Q: What does r2SCAN give for Ba₂CdB₂O₆ (space group C2/m) (+2% uniaxial strain along [010])?
A: The volume is 14 Å³/atom.